Computed values

Task: estimate the r2SCAN+rVV10 result for the reaction P-O + CH3OH → P-OCH3 + H-O of one molecule with one P-O bond in BPSG with an atomic ratio B:P:Si = 3:2:14 (modeled as Si28B6P4O75) (one 1.58 Å bond selected for a low-lying TS, attacked P [4 O], leaving O [1 P, 1 Si], angle 137° to the bond, at the saddle point) (remark: the glass is a bond-switching model; other bonds change too; the highest of 2 saddles; the H passes by way of another atom; a higher saddle may lie on the way).
Answer: Bader charge of the attacked P 3.76 e, Bader charge of the leaving O -1.51 e, Bader charge of the molecule's O -1.36 e and Bader charge of the transferred H 0.68 e